DFT results

r2SCAN+rVV10 run on adsorbate-free Ta(110), reaction F* + SiF3* → SiF4 (ligand's removal by a reducing agent's fragment; following SiF4 → SiF3* + F*; the grafted Si is bonded to three Ta of the surface), 1.23 nm² cell (remark: not checked against measurements) finished: activation energy = 1.17 eV
r2SCAN+rVV10 run on a-Si₃N₄ surface model with 4.3 NH₂ sites and 4.3 NH sites per nm², etch step (*N)2(*NH)Si(OH) + H2O(g) → (*N)2Si(OH)2···*NH2 (H2O adding across the Si-N back bond (to *NH)), at the Si that starts bonded to O at 1.64, N at 1.71, N at 1.79 and N at 1.86 Å, 1.16 nm² cell (remark: this method missed its lab check on barriers; its edge-sharing tetrahedra may be unusually reactive; one patch of a glass that a learned potential made; one site of one small amorphous model; other bonds change too; the surface is metastable, as it has a lower form) finished: ΔE‡ relative to the adsorbed reactants = 2.03 eV, transition-state energy minus the sum of the isolated reactant energies = 1.30 eV, reverse barrier = 2.49 eV